Computed values

Compound; Symmetry; System; Theory; Remark; Result; experiment
Ge1 Hf5 N8; R-3m; -; DFT (PBE); -; "density ρ 9.895 g/cm^3; average distance from each atom to its closest neighbor 2.094 angstrom; a 6.412 angstrom; lattice parameter c 15.23 angstrom; mean radius of the first coordination shell around the hafnium site 2.153 angstrom"; -
CaLaAlO4; I4mm; -; DFT (PBEsol); -; me* 0.63 m_e; -
Cd1 Co1 O3; P4/mmm; P4/mbm starting geometry; DFT (PBE); -; "density of states within about 0.4 eV of the Fermi energy 0.566 states/eV per atom; DOS spin polarization near EF -64.50 %; largest local spin magnetic moment μ_spin 1.637 Bohr magnetons"; -
Ag1 Al1 Co1 Cu1; I-4m2; (001) in-plane biaxial strain of +2%, no out-of-plane cell relaxation; EAM (force field); -; "strain-induced change in total energy 9.801 meV/atom; average in-plane stress (tensile positive) 5.293 GPa"; -
Mo1 W1; P3m1; -; DFT (PBE); -; density of states within about 0.2 eV of the Fermi energy 0.787 states/eV per atom; -
Au2 In1; P6_3/mmc; pressure: 10 GPa; r2SCAN meta-GGA; -; density of states within about 0.2 eV of the Fermi energy 0.213 states/eV per atom; -
BC8 germanium; -; -; GFN1-xTB (tight binding); without LO-TO splitting; highest-frequency Γ mode without LO–TO splitting 228 cm^-1; Ge (diamond, Fd-3m): highest zone-centre phonon = 300.7 cm⁻¹ (single crystal, 298 K, Raman scattering)
Br1 N1 Ti2; P-6m2; (0001) in-plane biaxial strain of +2%, no out-of-plane cell relaxation; DFT (PBE); -; "density of states within about 0.2 eV of the Fermi energy 0.726 states/eV per atom; average band velocity magnitude at EF 2.726 10⁵ m/s; strain-induced change in total energy 11.44 meV/atom; average in-plane stress (tensile positive) 6.285 GPa"; -